DFT results

MgNiIn in Pnma, (010) slab, slab thickness = 8.6 Å
functional: rev-vdW-DF2
DOS near E_F (about ±0.2 eV): 0.551 states/eV per atom